{"formula": "Ru3Si2", "sg": "P-3m1, No. 164", "xc": "r²SCAN", "atomic volume [Å3/atom]": 13.8}
{"formula": "Sr2Fe2OS2Cl2", "sg": "I4/mmm", "case": "-2% uniaxial strain along [001]", "xc": "HSE", "remark": "doubtful", "calculated energy band gap [eV]": 1.71}
{"formula": "Ca4CdAs", "sg": "P4/mmm", "xc": "r2SCAN+D3(BJ)", "D(E) averaged from about 0.2 eV below to about 0.2 eV above EF [states/eV per atom]": 0.414}
{"formula": "Cd2Al2O5", "sg": "Ima2, No. 46", "xc": "MS1", "formation energy [eV per atom]": -2.16}
{"formula": "AuPd2", "sg": "I4/mmm, No. 139", "xc": "GGA-PBEsol", "D(E) averaged from about 0.2 eV below to about 0.2 eV above EF [states/eV per atom]": 1.366, "mean magnitude of the group velocity on the Fermi surface [10⁵ m/s]": 2.993, "GH [GPa]": 46.55, "E_VRH [GPa]": 129.3, "elastic constant C11 [GPa]": 277.3, "elastic constant C12 [GPa]": 130.0}
{"formula": "BaSiF6", "sg": "R-3m, No. 166", "xc": "HSE06+BSE", "lowest direct exciton binding energy [eV]": 1.637, "n at 589 nm including e–h interaction": 1.517}
{"formula": "SrMgIn2", "sg": "Fm-3m, No. 225", "xc": "r²SCAN", "formation energy [eV per atom]": -0.36}
{"formula": "Ga3AlN3Sb", "sg": "Cm", "case": "-1.2% biaxial strain in the (001) plane", "xc": "BEEF-vdW", "D(E) averaged from about 0.2 eV below to about 0.2 eV above EF [states/eV per atom]": 0.060, "E_strained − E_unstrained [meV/atom]": 2.186, "mean in-plane stress σ∥ (positive = tensile) [GPa]": -1.902}
{"formula": "Sc2IrCu", "sg": "Fm-3m, No. 225", "case": "under biaxial strain of +2.4% in the (110) plane, other dimensions fixed", "xc": "revTPSS", "D(E) averaged from about 0.2 eV below to about 0.2 eV above EF [states/eV per atom]": 0.627, "mean magnitude of the group velocity on the Fermi surface [10⁵ m/s]": 4.741}
{"formula": "WV3C4", "sg": "Amm2, No. 38", "xc": "PET-OMAD-S (machine-learned potential)", "formation energy [eV per atom]": 0.21}
{"formula": "orthorhombic BaSi2", "case": "uniaxial [010] strain of -1%", "xc": "GGA-PBEsol", "remark": "doubtful", "total (electronic + ionic) dielectric constant": 20.4}
{"formula": "epsilon-Ag3Sn", "case": "uniaxial [010] strain of +0.75%", "xc": "HISS", "D(E) averaged from about 0.2 eV below to about 0.2 eV above EF [states/eV per atom]": 0.202, "E_strained − E_unstrained [meV/atom]": 0.270, "uniaxial tensile stress (negative in compression) [GPa]": 0.633}